DFT results

Formula  Symmetry  Case  Method  Result
NbV₃Ru₂  Cmmm  99Ru Mössbauer parameters  r²SCAN  isomer shift against Ru metal (Ru) 0.10 mm/s; quadrupole coupling (Ru) 0.33 mm/s; field gradient Vzz (Ru) 4.23 ×10²¹ V/m²; field gradient's asymmetry (Ru) 0.17
Cs4PbSn3Cl12  Im-3m  -  r2SCAN+rVV10  electron effective mass 0.33 m_e
Rb₃MnF₇  P4/mbm  -  r2SCAN+U  electron density of states mass 19 m_e; effective density of conduction states at 300 K 2.1e+21 per cm³; distance to the next conduction band of its spin 0.00 eV; distance to the conduction bottom of the other spin 0.60 eV; hole mass 5.4 m_e; hole density of states mass 21 m_e
Cr₂Rh₃Pt₃  Pmmm  -  r²SCAN  volume 14.2 Å³/atom
GdHBrCl  P-6m2  -  r2SCAN+rVV10  electron density of states mass 18 m_e; effective density of conduction states at 300 K 2e+21 per cm³; distance to the next conduction band of its spin 0.00 eV; hole mass 3.0 m_e; hole density of states mass 5.1 m_e; effective density of valence states at 300 K 2.9e+20 per cm³
La₂MoCrC₃  Cm  -  r²SCAN  volume 15.9 Å³/atom
Na₂PdF₄  P2₁/c  -  r²SCAN  mean Bader charge (Na) 0.91 e; mean Bader charge (Pd) 1.09 e; mean Bader charge (F) -0.73 e
KSr2F6  Immm  -  r2SCAN shifted to the HSE06 gap  refractive index at 589 nm (along a) 1.42; refractive index at 589 nm (along b) 1.57; refractive index at 589 nm (along c) 1.41
RhPd₂AgIn₄  R-3m  -  r²SCAN  shear modulus 25.6 GPa; Young's modulus 71.9 GPa; Poisson ratio 0.40; density 10.3 g/cm³; hydrostatic bulk modulus 123 GPa; universal anisotropy index 3.1
Rb₂Sr₂NpS₆  C2/m  -  r2SCAN+rVV10  electron mass (along b) 1.9 m_e; electron mass (normal to the bc plane) 4.8 m_e; electron mass (along c) 12 m_e
CaSn₃Se₄  Pm  -  r2SCAN+rVV10  bulk over shear modulus 1.88; longitudinal sound speed 3.50 km/s; transverse sound speed 1.96 km/s; mean sound speed 2.18 km/s; Debye temperature 216 K; minimum lattice thermal conductivity 0.46 W/(m K)
Li₂Pd₃Ag₄  C2/m  -  r²SCAN  plasma frequency 5.25 eV; rms Fermi velocity 7.57 ×10⁵ m/s; resistivity times mean free path 14.4 ×10⁻¹⁶ Ω m²; lowest plasma frequency 4.86 eV; highest plasma frequency 5.65 eV; resistivity times mean free path along best axis 12.9 ×10⁻¹⁶ Ω m²